Simulation summary

Q: What does r²SCAN give for the orthorhombic MgWB (010) surface in Cmcm?
A: The surface energy is 0.67 J/m2.

Task: estimate the r²SCAN result for Nb5Ge4 in Pnma.
Answer: mean energy of a set of vacancies 0.63 eV

Task: estimate the r²SCAN result for tetragonal Ti3Ir3Al2 in P4/mmm.
Answer: formation energy -0.85 eV/atom

Q: What does r²SCAN give for a neutral nitrogen vacancy in monoclinic Hf6CN5 in C2/m?
A: The change of the net moment by a vacancy is 0.00 μB.

Q: What does a search for surface states (r²SCAN) give for zircon-type BiVO4?
A: The calculated reach of empty surface states into the gap is 0.13 eV, the calculated reach of filled surface states into the gap is 0.00 eV and the calculated part of the gap that surface states fill is 0.13 eV.

Q: What does r²SCAN+U give for VSiO3 in C2/c?
A: The volume is 10.5 Å³/atom.

Task: estimate the GW (G₀W₀@r²SCAN) result for ilmenite-type LiAsO3 (start: r²SCAN).
Answer: calculated band gap 6.88 eV

Task: estimate the HSE result for tetragonal Zn5TeSe4 in I-4m2.
Answer: calculated least direct gap 2.13 eV